NaMo₂O₂Cl₆ [C2/m] by r2SCAN+U+rVV10 => layer thickness z_max − z_min from atomic coordinates 3.76 angstrom, stacking period per layer in the parent crystal 5.89 angstrom, shortest distance between atoms in adjacent layers 3.59 angstrom